DFT results

## B2 O6 Sc1 Y1 in R-3
r2SCAN results
phonon free energy at 50 K: 97 meV per atom
phonon free energy at 100 K: 96 meV per atom
phonon free energy at 200 K: 89 meV per atom
phonon free energy at 298 K: 76 meV per atom
phonon free energy at 600 K: 7 meV per atom
phonon free energy at 1000 K: -136 meV per atom